Simulation summary

At the r²SCAN level, Li2O2 in Pnnm shows a formation energy from the elements of -1.49 eV atom⁻¹. In the lab, Li2O2 (P63/mmc) shows a formation enthalpy of -151.7 kcal/mol (298 K).
At the r²SCAN level, LiCo2As2 in I4/mmm, #139 shows a formation energy from the elements of -0.29 eV atom⁻¹.
According to r2SCAN+D4, (POCl3)(Cl2) in Pc, #7 has a formation energy from the elements of -0.94 eV atom⁻¹.
At the r²SCAN level, Sc3Hg4C in R-3, #148 shows a formation energy from the elements of -0.29 eV atom⁻¹.
At the r2SCAN+rVV10 level, Rb3As7 in P1 shows a formation energy from the elements of -0.41 eV atom⁻¹.
According to r2SCAN+rVV10, CaCd2P2 in P-3m1 has a formation energy from the elements of -0.72 eV atom⁻¹.
According to r2SCAN+U, MgNi2(BO3)2 in Pnn2, #34 has a formation energy from the elements of -2.26 eV atom⁻¹.
At the r²SCAN level, ScMgTl in P63/mmc shows a formation energy from the elements of -0.28 eV atom⁻¹.
At the r²SCAN level, RbAgCuF5 in C2/c, #15 shows a formation energy from the elements of -1.97 eV atom⁻¹.
At the PBE level, CuNbS2 in P63/mmc, #194 (without spin polarization) shows a formation energy from the elements of -0.80 eV atom⁻¹.
According to r2SCAN+rVV10, K3O(N3) in P4/mmm, #123 has a formation energy from the elements of -0.58 eV atom⁻¹.
At the r²SCAN level, KCaBi in P-62m shows a formation energy from the elements of -0.78 eV atom⁻¹.